{"formula": "antiparallel bilayer of MoS2 in AbA AcA stacking", "case": "stacking listed bottom to top, anions in uppercase", "xc": "DFT (LDA)", "remark": "not checked against measurements", "stacking energy relative to AbA BaB [meV per unit cell]": 68.55, "interlayer spacing d (between the facing atomic planes) [Å]": 3.610}
{"formula": "a bilayer of H-WSTe (S-W-Te from the bottom) on WSe2 in AbA AcA stacking", "case": "sites lettered from the bottom, anions in capitals, strained to a common lattice", "xc": "optB86b-vdW", "remark": "not checked against measurements; sensitive to the choice of valence shells", "stacking energy relative to AbA BaB [meV per unit cell]": 72.48, "interlayer spacing d (between the facing atomic planes) [Å]": 3.669}
{"formula": "bilayer of WSSe (Se-W-S from the bottom) on WSe2 midway between AbA BaB and AbA CbC stacking", "case": "stacking sequence read from the bottom up, capital letters denote anions, lattice-matched by strain", "xc": "optB86b-vdW", "remark": "not checked against measurements; sensitive to the choice of valence shells", "stacking energy relative to AbA BaB [meV per unit cell]": 26.05, "interlayer spacing d (between the facing atomic planes) [Å]": 3.364}
{"formula": "bilayer of MoSSe (Se-Mo-S from the bottom) on MoSSe (S-Mo-Se from the bottom) midway between AbA BaB and AbA CbC stacking", "case": "stacking listed bottom to top, anions in uppercase", "xc": "r2SCAN+rVV10", "remark": "not checked against measurements", "stacking energy relative to AbA BaB [meV per unit cell]": 23.19, "interlayer spacing d (between the facing atomic planes) [Å]": 3.435}
{"formula": "antiparallel bilayer of WS2 on MoS2 in AbA AcA stacking", "case": "stacking sequence read from the bottom up, capital letters denote anions, lattice-matched by strain", "xc": "HSE06-D3(BJ) on r2SCAN+rVV10 geometries", "remark": "not checked against measurements; sensitive to the layer spacing, which this method didn't relax", "stacking energy relative to AbA BaB [meV per unit cell]": 114.91}
{"formula": "bilayer of MoSSe (S-Mo-Se from the bottom) on MoSe2 midway between AbA BaB and AbA CbC stacking", "case": "stacking sequence read from the bottom up, capital letters denote anions, lattice-matched by strain", "xc": "rev-vdW-DF2", "remark": "not checked against measurements; sensitive to the choice of valence shells", "stacking energy relative to AbA BaB [meV per unit cell]": 22.06, "interlayer spacing d (between the facing atomic planes) [Å]": 3.207}
{"formula": "antiparallel bilayer of MoSe2 in AbA AcA stacking", "case": "stacking listed bottom to top, anions in uppercase", "xc": "rev-vdW-DF2", "remark": "not checked against measurements; sensitive to the choice of valence shells", "stacking energy relative to AbA BaB [meV per unit cell]": 76.08, "interlayer spacing d (between the facing atomic planes) [Å]": 3.749}
{"formula": "antiparallel bilayer of WS2 with its upper layer shifted 5/6 of the cell's long diagonal from AbA AcA stacking", "case": "sites lettered from the bottom, anions in capitals, AbA BaB is at 1/3", "xc": "r2SCAN+rVV10", "remark": "not checked against measurements", "stacking energy relative to AbA BaB [meV per unit cell]": 46.03, "interlayer spacing d (between the facing atomic planes) [Å]": 3.481}
{"formula": "antiparallel bilayer of WSe2 in AbA AcA stacking", "case": "stacking listed bottom to top, anions in uppercase", "xc": "rev-vdW-DF2", "remark": "not checked against measurements; sensitive to the choice of valence shells", "stacking energy relative to AbA BaB [meV per unit cell]": 75.16, "interlayer spacing d (between the facing atomic planes) [Å]": 3.762}
{"formula": "bilayer of WSSe (S-W-Se from the bottom) on MoSe2 midway between AbA BaB and AbA CbC stacking", "case": "stacking sequence read from the bottom up, capital letters denote anions, lattice-matched by strain", "xc": "r2SCAN+rVV10", "remark": "not checked against measurements", "stacking energy relative to AbA BaB [meV per unit cell]": 20.63, "interlayer spacing d (between the facing atomic planes) [Å]": 3.314, "dipole potential step (upper vacuum relative to lower vacuum) [mV]": 667.5}
{"formula": "a bilayer of H-WSTe (Te-W-S from the bottom) on MoSe2 in AbA AcA stacking", "case": "sites lettered from the bottom, anions in capitals, strained to a common lattice", "xc": "r2SCAN+rVV10", "remark": "not checked against measurements", "stacking energy relative to AbA BaB [meV per unit cell]": 77.06, "interlayer spacing d (between the facing atomic planes) [Å]": 4.011, "dipole potential step (upper vacuum relative to lower vacuum) [mV]": -1379.0}
{"formula": "a bilayer of H-MoSTe (S-Mo-Te from the bottom) on MoSe2 midway between AbA BaB and AbA CbC stacking", "case": "sites lettered from the bottom, anions in capitals, strained to a common lattice", "xc": "r2SCAN+rVV10", "remark": "not checked against measurements", "stacking energy relative to AbA BaB [meV per unit cell]": 18.24, "interlayer spacing d (between the facing atomic planes) [Å]": 3.249, "dipole potential step (upper vacuum relative to lower vacuum) [mV]": 1435.9}